Computed values

[rev-vdW-DF2] CH2OH adsorbed on Ru(0001) precovered with 1.3 PhEt per nm², 1.59 nm² cell, PhEt: ethylbenzene (remark: this method missed its lab check on clean surfaces; the clean surface's cell may differ in width): change in adsorbate binding energy from the clean surface (positive = weakened, negative = strengthened) = 0.07 eV